Calculated properties

Calculations on Ca-Ti co-doped h-BN-like AlN (8.33% Ca, 8.33% Ti of cation sites), constrained to be planar (in-plane lattice fixed to that of wurtzite (0001) at -3% biaxial strain, one Al40Ca4Ti4N48 special quasirandom structure) with HSE06 on r2SCAN+rVV10 geometries (remark: not checked against measurements) yield a valence band offset (this phase's VBM minus the wurtzite film's, aligned on the anions) of 0.68 eV and a conduction-band minimum (CBM) position vs. that of the WZ film, with energies lined up at the anions of 0.28 eV.